Computed values

Y3ZnGa3Ge2 (P31m); vdW-DF3-opt2; density of states within about 0.4 eV of the Fermi level: 0.402 states/eV per atom
tetragonal Ru2AlSi (P4/mmm), Ir replacing Ru, 1 in 16; r2SCAN+SOC (remark: doubtful: it includes the strain energy of another functional's geometry); substitution energy: -0.46 eV
monoclinic ordered Hf0.5Zr0.25Ti0.25O2 (Pm), N replacing O (site 7 of 8), 6.25% N; mBJ; net spin moment of the cell: 1 μB; largest spin moment on one atom: 0.565 μB
tetragonal TaCo2Al5 (I4/mmm), (100) surface plane, 7.8 Å film; DFT-PBEsol; density of states within about 0.2 eV of the Fermi level: 0.821 states/eV per atom
cubic ordered Ta0.5Nb0.5 (Fd-3m), Ti replacing Nb, 1 in 16; rev-vdW-DF2; density of states within about 0.4 eV of the Fermi level: 1.427 states/eV per atom
trigonal Ti6NO (P-31c); DFT (LDA) (remark: doubtful: it includes the strain energy of another functional's geometry); formation energy: -1.47 eV per atom
monoclinic PdCu4 (C2/m), Ni replacing Pd, 1 in 6; DFT-r2SCAN; substitution energy: 0.54 eV
tetragonal TiRh2Si (I4/mmm), neutral antisite Ti on the Si sublattice, 32-atom cell, from the pure elements; SevenNet-l3i5 (machine-learned potential); formation energy: 0.70 eV
rhombohedral Ge6SnSe8 (R-3), atomically thin sheet, 1 layer; rVV10; electron affinity: 5.01 eV
tetragonal La2FeAlO6 (I4/m), (100) surface plane, 5.4 Å film; r2SCAN+rVV10 (remark: not the ground state; doubtful: the result may have an error that comes from the set-up or the analysis); largest spin moment on one atom: 3.833 μB
rhombohedral ordered AlP0.6As0.2Sb0.2 (R3m), S replacing As, 1 in 4; DFT-r2SCAN; lattice constant a: 3.990 Å; lattice constant c: 48.79 Å; mean distance from the doped site to its 4 nearest neighbours: 2.460 Å; change in volume per atom: -0.929 %
Co3Si (P63/mmc), Mo substituting for Co, 1 in 18; DFT-r2SCAN; lattice constant a: 4.943 Å; lattice constant c: 3.946 Å; mean distance from the doped site to its 12 nearest neighbours: 2.503 Å; change in volume per atom: 2.954 %
MgLaSb2 (P4/nmm), neutral Mg vacancy, 32-atom cell, from the pure elements; DFT-PBEsol; formation energy: -0.16 eV
orthorhombic IrNi2CuAl4 (Pmm2); DFT-r2SCAN; density of states within about 0.4 eV of the Fermi level: 0.320 states/eV per atom
orthorhombic MgZr3Pt2PdAl2 (Amm2), (010) surface plane, 6.2 Å film; DFT-HSE06; work function: 3.63 eV
Ni6ZnGa8 (R-3); MACE-MPA-0 (machine-learned potential); bulk modulus: 121 GPa
tetrataenite (FeNi); PBEsol+DMFT; largest lasting moment of a d shell in the paramagnet: 2.083 μB; largest instantaneous moment of a d shell: 2.504 μB
hexagonal Mn4AlC2As (P-6m2), (11-20) surface plane, 4.4 Å film; PBEsol+DMFT; largest lasting moment of a d shell in the paramagnet: 2.224 μB; largest instantaneous moment of a d shell: 2.781 μB
orthorhombic LaCuIn2 (Cmcm), (110) surface plane, 8.3 Å film; HISS; work function: 4.13 eV
trigonal Ta2Nb3C2N3 (P3m1), neutral Nb vacancy (site 2 of 3), 40-atom cell, from the pure elements; r2SCAN+SOC; formation energy: 4.00 eV
rhombohedral Ta2W2Mo (R-3m), (11-20) surface plane, 9.0 Å film; DFT (LDA); work function: 4.59 eV
cubic PtAg3 (Pm-3m), (311) surface plane, 7.3 Å film; BEEF-vdW; work function: 4.82 eV
Sr2GeAsSb (P-1), Au substituting for Ge, 1 in 6; DFT-PBEsol; substitution energy: -0.63 eV
triclinic Pd3Cu7 (P-1), Ag replacing Pd (next to 12 Cu), 1 in 9; DFT-r2SCAN; substitution energy: 0.67 eV